HSE run on Li2ScYSe4 in P2/m finished: calculated bandgap energy = 2.2 eV
GW (G0W0@r2SCAN) run on PbCdSe2 in R-3m, [0001] axis strained uniaxially by +1% finished: calculated bandgap energy = 1.0 eV